## beta-BaZrP₂O₈
GGA-PBEsol results
shear modulus (VRH average): 41.23 GPa
VRH Young's modulus: 103.4 GPa
elastic stiffness coefficient c11: 161.6 GPa
elastic stiffness coefficient c12: 75.70 GPa
elastic stiffness coefficient c13: 31.85 GPa

## rhombohedral ordered In₀.₅Ga₀.₅BN₂ [R3m, no. 160]
PET-OMAD-S (machine-learned potential) results
shear modulus (VRH average): 68.04 GPa
VRH Young's modulus: 184.6 GPa
elastic stiffness coefficient c11: 258.2 GPa
elastic stiffness coefficient c12: 208.0 GPa
elastic stiffness coefficient c13: 112.0 GPa
elastic stiffness coefficient c33: 590.9 GPa

## trigonal CdZn₂S₃ [P3m1, no. 156]
SevenNet-l3i5 (machine-learned potential) results
shear modulus (VRH average): 22.50 GPa
VRH Young's modulus: 60.36 GPa
elastic stiffness coefficient c11: 97.06 GPa
elastic stiffness coefficient c12: 46.19 GPa
elastic stiffness coefficient c13: 42.46 GPa
elastic stiffness coefficient c33: 115.9 GPa

## monoclinic MnSnTa₂O₈ [C2/m, no. 12]
PET-OMat-S (machine-learned potential) results
shear modulus (VRH average): 34.32 GPa
VRH Young's modulus: 85.65 GPa

## rhombohedral ordered Mg₁.₅Zn₀.₅SiO₄ [R3̄m, no. 166]
rigid-ion Morse (force field) results
shear modulus (VRH average): 100.5 GPa
VRH Young's modulus: 255.5 GPa
elastic stiffness coefficient c11: 323.4 GPa
elastic stiffness coefficient c12: 121.5 GPa
elastic stiffness coefficient c13: 110.6 GPa
elastic stiffness coefficient c33: 337.5 GPa

## trigonal SnSi₅C₆ [P3m1, no. 156]
PET-OMat-S (machine-learned potential) results
shear modulus (VRH average): 155.2 GPa
VRH Young's modulus: 363.0 GPa
elastic stiffness coefficient c11: 396.4 GPa
elastic stiffness coefficient c12: 86.10 GPa
elastic stiffness coefficient c13: 51.27 GPa
elastic stiffness coefficient c33: 479.1 GPa

## Ti4Co7Al6 [Im-3m]
MACE-MPA-0 (machine-learned potential) results
shear modulus (VRH average): 55.90 GPa
VRH Young's modulus: 149.9 GPa
elastic stiffness coefficient c11: 205.5 GPa
elastic stiffness coefficient c12: 132.2 GPa
elastic stiffness coefficient c44: 74.23 GPa
isotropic Poisson ratio (VRH): 0.341

## B20 RuGe
r²SCAN results
shear modulus (VRH average): 89.62 GPa
VRH Young's modulus: 231.7 GPa
elastic stiffness coefficient c11: 260.5 GPa
elastic stiffness coefficient c12: 149.5 GPa
elastic stiffness coefficient c44: 123.6 GPa

## rhombohedral ordered In₀.₈Al₀.₂P [R3m, no. 160]
SevenNet-0+D3(BJ) (machine-learned potential) results
shear modulus (VRH average): 27.48 GPa
VRH Young's modulus: 72.58 GPa
elastic stiffness coefficient c11: 106.4 GPa
elastic stiffness coefficient c12: 49.71 GPa
elastic stiffness coefficient c13: 45.18 GPa
elastic stiffness coefficient c33: 113.7 GPa

## tetragonal ZrGeO₄ [P4/nbm, no. 125]
SevenNet-0 (machine-learned potential) results
shear modulus (VRH average): 70.34 GPa
VRH Young's modulus: 191.0 GPa
isotropic Poisson ratio (VRH): 0.357
isotropic aggregate VP: 7.348 km/s
polycrystalline transverse sound velocity: 3.460 km/s
Debye temperature derived from elastic moduli: 525.6 K

## rhombohedral ScSbSTe₂ [R3m, no. 160], in the InSbSTe₂ lattice
PET-OMat-S+D3(BJ) (machine-learned potential) results
shear modulus (VRH average): 17.70 GPa
VRH Young's modulus: 44.74 GPa
elastic stiffness coefficient c11: 55.03 GPa
elastic stiffness coefficient c12: 23.92 GPa
elastic stiffness coefficient c13: 19.75 GPa
elastic stiffness coefficient c33: 48.78 GPa

## tetragonal Fe₅Co₃Pd₂ [P4/mmm, no. 123]
PET-OMat-S (machine-learned potential) results
shear modulus (VRH average): 65.58 GPa
VRH Young's modulus: 174.5 GPa
elastic stiffness coefficient c11: 231.5 GPa
elastic stiffness coefficient c12: 120.4 GPa
elastic stiffness coefficient c13: 153.2 GPa
elastic stiffness coefficient c33: 236.0 GPa

## VMn3N [Pm-3m]
SevenNet-l3i5 (machine-learned potential) results
shear modulus (VRH average): 107.3 GPa
VRH Young's modulus: 260.8 GPa
elastic stiffness coefficient c11: 415.9 GPa
elastic stiffness coefficient c12: 21.29 GPa
elastic stiffness coefficient c44: 69.56 GPa
isotropic Poisson ratio (VRH): 0.216

## tetragonal ordered Hf₀.₃₇₅Ti₀.₆₂₅N [P4/mmm, no. 123]
SevenNet-l3i5 (machine-learned potential) results
shear modulus (VRH average): 133.0 GPa
VRH Young's modulus: 342.6 GPa
energy relative to the ordered Pmmm structure: 0.010 meV atom⁻¹
isotropic Poisson ratio (VRH): 0.288
isotropic aggregate VP: 7.137 km/s
polycrystalline transverse sound velocity: 3.896 km/s

## GaBi [F-43m], on the lattice of GaSb
SevenNet-0 (machine-learned potential) results
shear modulus (VRH average): 10.46 GPa
VRH Young's modulus: 29.64 GPa
elastic stiffness coefficient c11: 69.59 GPa
elastic stiffness coefficient c12: 53.81 GPa
elastic stiffness coefficient c44: 12.64 GPa
isotropic Poisson ratio (VRH): 0.416

## trigonal BaSrCdAs₂ [P3m1, no. 156]
GGA-PBE results
shear modulus (VRH average): 15.23 GPa
VRH Young's modulus: 39.48 GPa
elastic stiffness coefficient c11: 66.00 GPa
elastic stiffness coefficient c12: 32.11 GPa
elastic stiffness coefficient c13: 25.11 GPa
elastic stiffness coefficient c33: 28.74 GPa

## tetragonal InGa₂P₂As [I4̄m2, no. 119]
GGA-PBEsol results
shear modulus (VRH average): 41.60 GPa
VRH Young's modulus: 104.8 GPa
elastic stiffness coefficient c11: 135.3 GPa
elastic stiffness coefficient c12: 27.77 GPa
elastic stiffness coefficient c13: 53.90 GPa

## WZ GaAs
PET-OMat-S (machine-learned potential) results
shear modulus (VRH average): 37.88 GPa
VRH Young's modulus: 93.28 GPa
relative energy vs. the sphalerite-type polymorph: 3.94 meV atom⁻¹
isotropic Poisson ratio (VRH): 0.231
Vickers hardness (empirical model): 5.720 GPa
isotropic aggregate VP: 4.635 km/s
measured: GaAs (F-43m): shear modulus 46.6 GPa, Young's modulus 119 GPa (single crystal), Poisson's ratio 0.24, microindentation hardness 7.5 GPa, longitudinal speed of sound 5.24 km/s

## monoclinic TaNb₂CO₂ [Cm, no. 8]
SevenNet-l3i5 (machine-learned potential) results
shear modulus (VRH average): 100.1 GPa
VRH Young's modulus: 256.8 GPa
isotropic Poisson ratio (VRH): 0.282
isotropic aggregate VP: 5.657 km/s
polycrystalline transverse sound velocity: 3.115 km/s
Debye temperature derived from elastic moduli: 464.5 K

## orthorhombic ZrNb₇N₈ [Pmmm, no. 47]
PET-OMAD-S (machine-learned potential) results
shear modulus (VRH average): 152.1 GPa
VRH Young's modulus: 392.7 GPa

## hcp Ru [P63/mmc]
GFN1-xTB (tight binding) results
shear modulus (VRH average): 145.3 GPa
VRH Young's modulus: 355.9 GPa
elastic stiffness coefficient c11: 412.1 GPa
elastic stiffness coefficient c12: 114.6 GPa
elastic stiffness coefficient c13: 105.1 GPa
elastic stiffness coefficient c33: 462.9 GPa
measured: shear modulus 173 GPa (hcp), Young's modulus 414 GPa (hcp, 293 K, static), C11 576.3 GPa (hexagonal, single crystal, 293 K, ultrasonic), C12 187.8 GPa (hcp, single crystal, 298 K, adiabatic), C13 168.2 GPa (hcp), C33 640.5 GPa (hexagonal, single crystal, 293 K, ultrasonic)

## tetragonal ordered Sn₀.₂Si₀.₃Ge₀.₅ [I4̄m2, no. 119]
GFN1-xTB (tight binding) results
shear modulus (VRH average): 29.68 GPa
VRH Young's modulus: 78.30 GPa
elastic stiffness coefficient c11: 120.5 GPa
elastic stiffness coefficient c12: 41.13 GPa
elastic stiffness coefficient c13: 57.36 GPa
elastic stiffness coefficient c33: 97.42 GPa

## rhombohedral CuAlCr₂S₆ [R3, no. 146]
MACE-MPA-0 (machine-learned potential) results
shear modulus (VRH average): 13.73 GPa
VRH Young's modulus: 38.32 GPa
elastic stiffness coefficient c11: 118.6 GPa
elastic stiffness coefficient c12: 47.29 GPa
elastic stiffness coefficient c13: 38.99 GPa
elastic stiffness coefficient c33: 76.37 GPa

## monoclinic ordered ScIn₀.₅Ga₀.₅YN₃ [C2, no. 5]
PET-MAD-S 1.6+D3(BJ) (machine-learned potential) results
shear modulus (VRH average): 58.41 GPa
VRH Young's modulus: 156.5 GPa
isotropic Poisson ratio (VRH): 0.340
isotropic aggregate VP: 6.325 km/s
polycrystalline transverse sound velocity: 3.117 km/s
Debye temperature derived from elastic moduli: 450.8 K